Computed values

Task: estimate the PET-OMAD-S (machine-learned potential) result for AgLiWO$_{4}$ in C2, #5 (I-4 order).
Answer: volume 15.5 Å³/atom

Q: What does BLYP give for Nb$_{2}$Mo$_{2}$CN$_{3}$ in P3m1, #156 (-2.4% uniaxial strain along [0001])?
A: The density of states within about 0.2 eV of the Fermi level is 0.457 states/eV per atom.

Task: estimate the DFT-LDA result for CaYSe$_{2}$ in R-3m, #166.
Answer: density of states within about 0.2 eV of the Fermi level 0.350 states/eV per atom and mean Fermi velocity 6.621 10⁵ m/s

Q: What does DFT (r2SCAN) give for Cs$_{2}$KTiF$_{6}$ in Fm-3m, #225 (-2.25% biaxial strain in the (111) plane, other dimensions held)?
A: The theoretical band gap is 0.00 eV.

Q: What does PET-MAD-S 1.6 (machine-learned potential) give for Sc$_{3}$VC$_{2}$P$_{2}$ in P-3m1, #164?
A: The lowest optical phonon at the zone centre (negative if imaginary) is 72.73 cm⁻¹.

Q: What does DFT-LDA give for CuAl$_{2}$PSe$_{2}$ in I-4m2, #119 (remark: doubtful)?
A: The mean electron mass is 0.25 m_e.

Task: estimate the PET-OMat-S (machine-learned potential) result for ordered GaP$_{0.2}$As$_{0.8}$ in Imm2, #44 (-1.5% biaxial strain in the (001) plane).
Answer: volume 22.8 Å³/atom

Task: estimate the PET-OMat-S (machine-learned potential) result for Lu2N in P63mc.
Answer: shear modulus (Hill average) 35.21 GPa, Young's modulus (Hill average) 92.27 GPa, elastic constant C11 166.8 GPa, elastic constant C12 52.01 GPa, elastic constant C13 32.06 GPa and elastic constant C33 164.3 GPa

Q: What does MN15-L give for Cr3Si-type Nb$_{3}$Si (+2.4% uniaxial strain along [001])?
A: The density of states within about 0.2 eV of the Fermi level is 1.152 states/eV per atom.

Q: What does DFT (PBEsol) give for ordered Mg$_{0.25}$Cd$_{0.75}$O in Cmmm, #65 (Immm order)?
A: The volume is 12.1 Å³/atom.

Q: What does r²SCANh give for Cs$_{2}$PtBi$_{2}$ in Cmcm, #63?
A: The theoretical smallest direct gap is 1.222 eV.

Q: What does BEEF-vdW give for Ta$_{2}$Sn$_{3}$Te$_{10}$ in P-3m1, #164 (+1% biaxial strain in the (0001) plane)?
A: The density of states within about 0.4 eV of the Fermi level is 0.567 states/eV per atom.

Q: What does PET-OMAD-S (machine-learned potential) give for ZnV2Se4 in C2/m?
A: The volume is 17.8 Å³/atom.

Q: What does DFT (PBEsol) give for Cd$_{6}$TeS$_{5}$ in P31m, #157 (remark: doubtful)?
A: The mean electronic relative permittivity is 6.819 and the long-wavelength refractive index (mean over directions) is 2.611.

Task: estimate the DFT (PBEsol) result for Fe$_{6}$Pd$_{5}$Ni in Immm, #71.
Answer: lowest optical phonon at the zone centre (negative if imaginary) 106.9 cm⁻¹

Task: estimate the HISS result for C$_{7}$H$_{8}$N$_{4}$Te in P2$_{1}$, #4 (-1% biaxial strain in the (010) plane) (remark: doubtful).
Answer: hole mass (harmonic mean over directions) 8.936 m_e

Q: What does vdW-DF-C09 give for C$_{15}$H$_{15}$N$_{3}$O$_{2}$ in P-1, #2 (at 4 GPa)?
A: The hole mass (harmonic mean over directions) is 2.257 m_e.

Task: estimate the DFT (r2SCAN) result for BaEu$_{2}$Cu$_{6}$Al$_{3}$ in C2/m, #12 (+3.6% biaxial strain in the (010) plane, other dimensions held).
Answer: theoretical band gap 0.00 eV

Task: estimate the CAM-B3LYP result for Na$_{4}$AlGaF$_{10}$ in C2/m, #12 (+5.4% shear strain between [100] and [010]).
Answer: onset of strong absorption (10 per μm) 12.25 eV, reflectance at 589 nm 1.386 %, refractive index at 589 nm 1.267, extinction coefficient at 589 nm 0.000, refractive index at 193 nm 1.292 and extinction coefficient at 193 nm 0.000

Task: estimate the rVV10+U+SOC result for Gd$_{2}$CN$_{2}$O$_{2}$ in P-3m1, #164.
Answer: theoretical band gap 3.36 eV

Q: What does MACE-MPA-0 (machine-learned potential) give for Zr2AgAuHg4 in Amm2 (remark: doubtful: it relaxed to a cell whose proportions differ from the given one's by over 8%)?
A: The volume is 20.9 Å³/atom.

Q: What does DFT (r2SCAN) give for Zr$_{2}$CrWTa$_{4}$C$_{8}$ in P-1, #2 (+3% biaxial strain in the (001) plane)?
A: The volume is 11.8 Å³/atom.

Q: What does DFT (PBEsol) give for Pr$_{2}$Zr$_{2}$O$_{5}$S$_{2}$ in I4/mmm, #139 (-1.5% biaxial strain in the (001) plane)?
A: The lattice constant a is 3.903 Å, the lattice constant c is 24.20 Å, the density is 5.479 g/cm³, the mean distance to the nearest neighbour is 2.263 Å, the shortest distance from O to its first shell of neighbours is 1.959 Å and the longest distance from O to its first shell of neighbours is 2.049 Å.

Task: estimate the DFT (PBEsol) result for V$_{3}$B$_{2}$ in P4/mbm, #127 (+1.6% biaxial strain in the (001) plane, other dimensions held).
Answer: refractive index at 589 nm 3.575